Calculated properties

formula	space group	system	method	remark	result
L12 Mg3In	Pm-3m	-	vdW-DF	without LO-TO splitting	highest Γ-point phonon frequency 223 cm-1
In4NP3	R3m	+1% biaxial strain in the (0001) plane	r2SCAN+SOC	doubtful: the average over energy may be far from the value at the Fermi level itself, and can even change the other way	electronic DOS in a window of about ±0.2 eV centered on the Fermi energy 0.041 states/eV per atom